Computed values

Task: estimate the PBEsol+D3(BJ) result for Au3In2Bi(010) (C2/m, No. 12) (film 5.4 angstroms in thickness).
Answer: electronic density of states near the Fermi level (within about 0.2 eV) 0.486 states/eV per atom

Task: estimate the GGA-PBEsol result for WZ InAs.
Answer: cell parameter a 4.289 Å, lattice parameter c 7.047 Å, D_calc 5.614 g/cm3, mean NN distance 2.630 Å and minimum atomic pair distance r_min 2.630 Å
In experiments on it, a = 4.274 Å (wurtzite). In experiments on InAs (F-43m), the density is 5.5 g/cm³ (solid at its melting point).

Task: estimate the GGA-PBEsol result for Fe2P-type Pt2Ge(10-10) (film 11.8 angstroms in thickness).
Answer: electronic density of states near the Fermi level (within about 0.2 eV) 0.315 states/eV per atom

Q: What does DFT-LDA give for a neutral H interstitial in Pb2AlNbO6 (Pm) (30-atom cell, from the pure elements) (remark: doubtful: it includes the strain energy of another functional's geometry)?
A: The formation energy E_f is 0.7 eV.